First-principles data

compound  space group  case  functional  remark  result
ScV₃O₉  #12  -  r²SCAN+U  -  mass per unit volume 3.69 g/cc; formation energy with respect to competing phases 29 meV atom⁻¹
Hg₃Cd₈TcTe₈Se₄  #8  -  r²SCAN+rVV10  the magnetic order is undecided  magnetic moment per atom 0.00 Bohr magnetons per atom
Nb₃IrAl₂(30-31) surface  #191  -  r2SCAN  -  surface energy 2.36 J m⁻²
Ag₃Cu₄O₈(100) surface  #2  -  r2SCAN  -  surface energy 0.40 J m⁻²
Si22BAsO48  C2  -  r2SCAN  -  volume per atom 12.4 Å3/atom
BaSrGe3  Cmcm  (111) surface  r2SCAN  -  work function Φ 3.09 eV
Ca3(AsO4)2  C2/c  (001) surface  r2SCAN  -  surface energy 0.76 J m⁻²
ZnBe₂Se₃  #44  -  HSE06  -  calculated energy gap 3.39 eV
CsPaO3  Pm-3m  -  PBEsol  -  magnetic moment per atom 0.00 Bohr magnetons per atom
TiNb₂WMoTc₂  #62  -  r2SCAN  -  magnetic moment per atom 0.00 Bohr magnetons per atom
AlZr₃Ge₂Te₃  #156  -  r²SCAN+rVV10  -  shear modulus G 29 GPa; Young modulus 74 GPa
Hf₈W₂Mo₃Re₁₀Zn  #12  -  PBEsol  -  bulk modulus 247 GPa
NbNi₈  #139  -  r2SCAN  -  mass per unit volume 9.29 g/cc; formation energy with respect to competing phases 29 meV atom⁻¹; atomization energy per atom 4.95 eV per atom; density of states at the Fermi energy 1.09 per eV per atom
strontium copper titanate (SrCu₃Ti₄O₁₂)  #204  -  HSE06 (on a learned potential's structures, which DFT didn't relax again where its forces were small, with any size correction from that potential's own relaxations, and in HSE06's lattice)  here with no correction for the supercell's size  Em(V_O) along the lowest-barrier path (HSE06) 0.71 eV
Cu₁₂Hg₅BeSn₆Se₁₈S₆  #1  -  HSEsol  -  volume per atom 22.7 Å3/atom
Bi₂Sc₃Hf₄N₆  #164  -  r2SCAN  -  volume per atom 14.8 Å3/atom